First-principles data

Within r2SCAN with the gap of HSE06, with independent particles, Ba5Bi2O2 [Ima2] is found to have a highest principal long-wave refractive index of 2.76 and an energy of the single oscillator that stands for its dispersion of 3.2 eV.